DFT results

formula  symmetry  system  theory  remark  result
Mo1 Rh9  P6̄m2  -  rev-vdW-DF2  doubtful: it includes the strain energy of another functional's geometry  energy of formation -0.01 eV per atom
high quartz (SiO₂)  -  ε_biax = +2% in the (0001) plane  non-SCC DFTB (tight binding)  -  energy relative to the unstrained cell 4.465 meV/atom; mean in-plane stress, positive in tension 2.757 GPa
As1 Ga1 In2 Sb2  Imm2  -  WC  -  energy of formation -0.10 eV per atom
Co7 Mn1  P4/mmm  ε_biax = -1% in the (110) plane  MEAM (force field)  -  volume 11.0 Å³ per atom